r²SCAN-D4//ωB97X-D3(BJ) predicts that the dissociative attachment of a free electron to ReO₂F₂ (gas phase, products ReOF₂⁻ and O) (remark: not checked against measurements; a ground state's spin is unsure) has a thermodynamic threshold energy at 0 K of 4.52 eV.

B2GP-PLYP-D3(BJ)//ωB97X-D3(BJ) gives the gas-phase dissociative electron attachment e⁻ + Hf(NMe2)3(NEtMe) → Hf(NMe2)2(NEtMe) + NMe2⁻ (remark: not checked against measurements) a thermodynamic threshold energy at 0 K of 3.76 eV.

B2GP-PLYP-D3(BJ)//ωB97X-D3(BJ) predicts that the gas-phase dissociative ionization e⁻ + Ru(CO)4(N2) → Ru(CO)3(N2)⁺ + CO + 2 e⁻ (remark: not checked against measurements) has a thermodynamic threshold energy at 0 K of 8.89 eV.

CCSD(T)//ωB97X-D3(BJ) predicts that the gas-phase ion-pair formation e⁻ + AlFBr → AlF⁺ + Br⁻ + e⁻ (remark: not checked against measurements) has a thermodynamic threshold energy at 0 K of 8.56 eV.

CCSD(T)//ωB97X-D3(BJ) gives the dissociative attachment of a free electron to TaHCl₂ (gas phase, products TaHCl⁻ and Cl) (remark: not checked against measurements; a ground state's spin is unsure) a thermodynamic threshold energy at 0 K of 3.81 eV.

PBE0-D3(BJ)//ωB97X-D3(BJ) gives the gas-phase dissociative ionization e⁻ + ZnMe(NHMe) → ZnMe⁺ + NHMe + 2 e⁻ (remark: not checked against measurements) a thermodynamic threshold energy at 0 K of 10.39 eV.

r²SCAN-D4//ωB97X-D3(BJ) predicts that the gas-phase dissociative ionization e⁻ + YH(vinyl)2 → YH(vinyl) + C2H3⁺ + 2 e⁻ (remark: not checked against measurements) has a thermodynamic threshold energy at 0 K of 12.06 eV.

PBE0-D3(BJ)//ωB97X-D3(BJ) gives the gas-phase dipolar dissociation e⁻ + Mo(CO)₃(PH₃) → Mo(CO)₂(PH₃)⁻ + CO⁺ + e⁻ (remark: not checked against measurements) a thermodynamic threshold energy at 0 K of 15.07 eV.

r²SCAN-D4//ωB97X-D3(BJ) gives the gas-phase ion-pair formation e⁻ + SnH(NMe2)2 → Sn(NMe2)2⁺ + H⁻ + e⁻ (remark: not checked against measurements) a thermodynamic threshold energy at 0 K of 7.52 eV.

PBE0-D3(BJ)//ωB97X-D3(BJ) predicts that the gas-phase dissociative electron attachment e⁻ + ZrCl2(OH) → ZrCl2⁻ + OH (remark: not checked against measurements) has a thermodynamic threshold energy at 0 K of 4.28 eV.

PBE0-D3(BJ)//ωB97X-D3(BJ) predicts that the gas-phase DEA reaction SnHCl₂ + e⁻ → SnCl₂ + H⁻ (remark: not checked against measurements) has a thermodynamic threshold energy at 0 K of 0.44 eV.

r²SCAN-D4//ωB97X-D3(BJ) gives the gas-phase ion-pair formation e⁻ + WMe4 → WMe3⁺ + CH3⁻ + e⁻ (remark: not checked against measurements; a ground state's spin is unsure) a thermodynamic threshold energy at 0 K of 9.84 eV.

CCSD(T)//ωB97X-D3(BJ) predicts that the gas-phase dissociative ionization e⁻ + SnH3(SiMe3) → SnH3⁺ + SiMe3 + 2 e⁻ (remark: not checked against measurements) has a thermodynamic threshold energy at 0 K of 10.59 eV.

B2GP-PLYP-D3(BJ)//ωB97X-D3(BJ) predicts that the dissociative attachment of a free electron to OCH₂CF₃ (gas phase, products CF₃CHO⁻ and H) (parent molecule: 2,2,2-trifluoroethoxyl radical) (remark: not checked against measurements) has a thermodynamic threshold energy at 0 K of 0.50 eV.

r²SCAN-D4//ωB97X-D3(BJ) gives the electron-induced gas-phase heterolytic cleavage of TaCl₄(NC₄H₈) to TaCl₄⁻ and NC₄H₈⁺ with rearrangement of the cation (ligand: pyrrolidino) (remark: not checked against measurements; a ground state's spin is unsure) a thermodynamic threshold energy at 0 K of 6.93 eV.

PBE0-D3(BJ)//ωB97X-D3(BJ) predicts that the dissociative (e,2e) ionization of gas-phase GeH₂(AsH₃) to AsH₃⁺ and neutral GeH₂ (remark: not checked against measurements) has a thermodynamic threshold energy at 0 K of 10.50 eV.

r²SCAN-D4//ωB97X-D3(BJ) predicts that the gas-phase dissociative electron attachment e⁻ + GeH2Me2 → GeH2Me⁻ + CH3 (remark: not checked against measurements) has a thermodynamic threshold energy at 0 K of 1.76 eV.

CCSD(T)//ωB97X-D3(BJ) predicts that the gas-phase ion-pair formation e⁻ + Zn(NCO)2 → Zn(NCO)⁺ + NCO⁻ + e⁻ (remark: not checked against measurements) has a thermodynamic threshold energy at 0 K of 9.88 eV.

CCSD(T)//ωB97X-D3(BJ) gives the dissociative (e,2e) ionization of gas-phase SnH₃(SiH₃) to SiH₃⁺ and neutral SnH₃ (remark: not checked against measurements) a thermodynamic threshold energy at 0 K of 10.93 eV.

r²SCAN-D4//ωB97X-D3(BJ) predicts that fragmentation of a free TeH molecule into Te⁺ + H⁻ by inelastic electron scattering (remark: not checked against measurements) has a thermodynamic threshold energy at 0 K of 11.10 eV.

PBE0-D3(BJ)//ωB97X-D3(BJ) predicts that the gas-phase dissociative ionization e⁻ + PH2Me → PH2 + CH3⁺ + 2 e⁻ (remark: not checked against measurements) has a thermodynamic threshold energy at 0 K of 12.95 eV.

B2GP-PLYP-D3(BJ)//ωB97X-D3(BJ) gives the gas-phase dissociative ionization e⁻ + AlMe(NEt2) → AlMe⁺ + NEt2 + 2 e⁻ (remark: not checked against measurements) a thermodynamic threshold energy at 0 K of 10.07 eV.

ωB97M-V//ωB97X-D3(BJ) predicts that the gas-phase dissociative ionization e⁻ + IrH(PF3) → IrH⁺ + PF3 + 2 e⁻ (remark: not checked against measurements; includes a large, rough spin-orbit shift) has a thermodynamic threshold energy at 0 K of 10.84 eV.

r²SCAN-D4//ωB97X-D3(BJ) gives the gas-phase dissociative electron attachment e⁻ + Rh(acac) → Rh⁻ + acac (acac: acetylacetonato) (remark: not checked against measurements; a ground state's spin is unsure; an atom's spin-orbit lowering may be too small) a thermodynamic threshold energy at 0 K of 2.39 eV.